First-principles data

According to r2SCAN-D4//ωB97X-D3(BJ), the gas-phase ion-pair formation e⁻ + SiMe3(OEt) → SiMe3⁺ + OEt⁻ + e⁻ (remark: not checked against measurements) has a thermochemical threshold energy at 0 K of 9.48 eV.

At the ωB97M-V//ωB97X-D3(BJ) level, the gas-phase DEA reaction GaHF + e⁻ → GaH + F⁻ (remark: not checked against measurements) shows a thermochemical threshold energy at 0 K of 0.62 eV.